Simulation summary

crystal  space group  theory  calculated density [g/cc]  ΔE vs. competing phases [meV atom⁻¹]  cohesive energy [eV atom⁻¹]  density of states at the Fermi energy [per eV per atom]
Sc₂CuSi₂ (scandium copper silicide)  C2/m, monoclinic  r2SCAN  4.21  21  5.00  0.55